Computed values

compound  space group  method  E_form [eV per atom]  experiment
trigonal Ag2TeCl6  #162  r2SCAN+rVV10  -0.72  -
monoclinic BiGeSbO5  #9  r2SCAN+rVV10  -1.58  -
tetragonal PdPt2Se3  #135  HSE06  -0.48  -
α-BiAsO4  -  r2SCAN+rVV10  -1.49  BiAsO4 (phase not stated): formation enthalpy = -795.21 kJ/mol (298.15 K)
orthorhombic ZnSe2O5  #60  r2SCAN+D4  -1.06  formation enthalpy = -888.3 kJ/mol (298 K, approximate, derived from dissolution enthalpy, acid solution calorimetry)
MgCdIn2  P4/mmm  r2SCAN+rVV10  -0.06  -
AgVS2  Cm  r2SCAN+rVV10  -0.82  -
rock-salt RbH  Fm-3m  r²SCAN  -0.26  formation enthalpy = -12.98 kcal/mol (298 K, dissociation pressure)